Calculated properties

a Cu3Sb/amorphous Al2O3 gate stack was studied in DFT-r2SCAN (remark: a learned potential made the glass; this method failed a lab check: effective work function on HfO₂), where its effective work function of the metal on the dielectric equals 4.397 eV.